DFT results

- aqueous cleavage of the Si-Si bond of SiH(OH)-SiH2 in the ring SiH(OH)(SiH2)4 (a cluster model of amorphous silicon) by water, 3 further explicit waters, in pure water, direct path with no adduct: PBE0-D3(BJ)/SMD//B3LYP-D4 (remark: this method missed its lab check) Gibbs energy barrier at 25 °C (largest rise from the reactants or any minimum reached first) 84.7 kJ/mol, log10 of the Eyring rate per bond in s⁻¹ (25 °C, in pure water) -2.0
- aqueous cleavage of the Ge-O bond of GeH3-OH by H2O2 (keeping its O-O bond), 3 further explicit waters, etchant at 1 mol/L, associative path: DLPNO-CCSD(T)/CBS//B3LYP-D4 plus ωB97M-V/SMD solvation (remark: this method missed its lab check) Gibbs energy barrier at 25 °C (largest rise from the reactants or any minimum reached first) 110.8 kJ/mol, log10 of the Eyring rate per bond in s⁻¹ (25 °C, 1 mol/L of etchant) -6.6
- hydrolysis of the Ga–As bond in the GaAs cluster model GaCl2(H2O)-AsH2 by H2O in aqueous solution, 3 further explicit waters, in pure water, hydrolysis: ωB97M-V/SMD//B3LYP-D4 (remark: this method missed its lab check; the metal has fewer neighbors than in many solids, so may react far more easily than its film; the metal may hold too few waters; ωB97M-V's barriers on metals are below measured ones) Gibbs energy barrier at 25 °C (largest rise from the reactants or any minimum reached first) 68.1 kJ/mol, log10 of the Eyring rate per bond in s⁻¹ (25 °C, in pure water) 0.9
- the aqueous cleavage of the In-O bond of [In(OH)3-OSi(OH)3]⁻ (a cluster model of a silicate of In) by water, 3 further explicit waters, in pure water, hydrolysis: ωB97M-V/C-PCM//B3LYP-D4 (remark: this method missed its lab check; the metal has fewer neighbors than in many solids, so may react far more easily than its film; the metal may hold too few waters; ωB97M-V's barriers on metals are below measured ones; forms with a further bridge, which can be much lower, were left out) Gibbs energy barrier at 25 °C (largest rise from the reactants or any minimum reached first) 21.9 kJ/mol, log10 of the Eyring rate per bond in s⁻¹ (25 °C, in pure water) 9.0
- aqueous cleavage of the Si-O bond of Si(OH)2-O in the ring Si(OH)2O(SiH2O)4 (a cluster model of SiO2) by OH⁻, 3 further explicit waters, etchant at 1 mol/L, associative path: PBE0-D3(BJ)/SMD//B3LYP-D4 (remark: this method missed its lab check) Gibbs energy barrier at 25 °C (largest rise from the reactants or any minimum reached first) 68.4 kJ/mol, log10 of the Eyring rate per bond in s⁻¹ (25 °C, 1 mol/L of etchant) 0.8
- water-induced silicon–nitrogen bond rupture in a cluster model of polysilazane or hydrogen-rich nitride, SiH2(NH2)-NHSiH3, in aqueous media, 3 further explicit waters, in pure water, associative path: LC-ωPBE-D3(BJ)/SMD//B3LYP-D4 (remark: this method missed its lab check; ωB97M-V's Si-N barriers are far below those from measured etch rates) Gibbs energy barrier at 25 °C (largest rise from the reactants or any minimum reached first) 78.9 kJ/mol, log10 of the Eyring rate per bond in s⁻¹ (25 °C, in pure water) -1.0
- aqueous-phase Si–H scission by OH⁻ in the SiH(SiH3)2-H cluster model of Si, 2 further explicit waters, etchant at 1 mol/L, associative path: DLPNO-CCSD(T)/CBS//B3LYP-D4 plus ωB97M-V/SMD solvation (remark: this method missed its lab check; rough, as its top isn't a saddle) Gibbs energy barrier at 25 °C (largest rise from the reactants or any minimum reached first) 73.8 kJ/mol, log10 of the Eyring rate per bond in s⁻¹ (25 °C, 1 mol/L of etchant) -0.1
- hydrolysis of the Ga–P bond in the GaP cluster model Ga(OH)2(H2O)-PH2 by H2O in aqueous solution, no further explicit waters, etchant at 1 mol/L, hydrolysis: PBE0-D3(BJ)/SMD//B3LYP-D4 (remark: this method missed its lab check; the metal has fewer neighbors than in many solids, so may react far more easily than its film; the metal may hold too few waters; ωB97M-V's barriers on metals are below measured ones) Gibbs energy barrier at 25 °C (largest rise from the reactants or any minimum reached first) 69.3 kJ/mol, log10 of the Eyring rate per bond in s⁻¹ (25 °C, in pure water) 0.7
- HF-induced Si–O scission of Si(NHSiH3)(OSiH3)(OH)-OSiH3 (SiON cluster model) in water, 3 further explicit waters, etchant at 1 mol/L, associative path: r2SCAN-D4/SMD//B3LYP-D4 (remark: this method missed its lab check) Gibbs energy barrier at 25 °C (largest rise from the reactants or any minimum reached first) 50.3 kJ/mol, log10 of the Eyring rate per bond in s⁻¹ (25 °C, 1 mol/L of etchant) 4.0
- the aqueous cleavage of the Ga-P bond of Ga(OH)2(H2O)-PH2 (a cluster model of GaP) by HF, 3 further explicit waters, etchant at 1 mol/L, a path on which the metal first binds the new group: LC-ωPBE-D3(BJ)/SMD//B3LYP-D4 (remark: this method missed its lab check; the metal has fewer neighbors than in many solids, so may react far more easily than its film; the metal may hold too few waters; ωB97M-V's barriers on metals are below measured ones) Gibbs energy barrier at 25 °C (largest rise from the reactants or any minimum reached first) 62.8 kJ/mol, log10 of the Eyring rate per bond in s⁻¹ (25 °C, 1 mol/L of etchant) 1.8
- the aqueous cleavage of the Hf-O bond of HfF3-OSi(OH)3 (a cluster model of a silicate of Hf) by HF2⁻, 3 further explicit waters, etchant at 1 mol/L, a path on which the metal first binds the new group: PBE0-D3(BJ)/SMD//B3LYP-D4 (remark: this method missed its lab check; the metal has fewer neighbors than in many solids, so may react far more easily than its film; the metal may hold too few waters; ωB97M-V's barriers on metals are below measured ones; forms with a further bridge, which can be much lower, were left out) Gibbs energy barrier at 25 °C (largest rise from the reactants or any minimum reached first) 49.1 kJ/mol, log10 of the Eyring rate per bond in s⁻¹ (25 °C, 1 mol/L of etchant) 4.2
- the aqueous cleavage of the Si-O bond of Si(OSiH3)(OH)2-OSiH3 (a cluster model of SiO2) by HF with H3PO4, 3 further explicit waters, etchant at 1 mol/L, its parts already together, associative path: LC-ωPBE-D3(BJ)/SMD//B3LYP-D4 (remark: this method missed its lab check) Gibbs energy barrier at 25 °C (largest rise from the reactants or any minimum reached first) 63.0 kJ/mol, log10 of the Eyring rate per bond in s⁻¹ (25 °C, 1 mol/L of preassociated etchant) 1.8